Calculated properties

Q: What does sX-LDA give for In2O3 (Pbcn)?
A: The calculated E_gap is 2.28 eV.
In the lab, In2O3 (Ia-3) shows a band gap of 2.7 eV (300 K, indirect).

Q: What does hybrid DFT (HSE06) give for yuanjiangite (AuSn) (-1.2% equibiaxial strain in (0001))?
A: The calculated E_gap is 0.00 eV.
Experimentally, unstrained AuSn (B8_1, P63/mmc) has a band gap of 0 eV (a metal, no gap).